Formula	Case	Functional	Remark	Fragmentation energy at 0 K [eV]
anion dissociation (H2CN⁻ → CH2⁻ + N, gas phase)	parent molecule: methaniminyl radical	ωB97M-V//ωB97X-D3(BJ)	not checked against measurements	6.34